Calculations on Au2Pd7Y3 (P4/mmm, no. 123) (spin-orbit: if heavy) with the bands' velocities (r2SCAN, with PBEsol's spin-orbit correction) yield an intraband plasma energy at the r2SCAN level of 3.75 eV.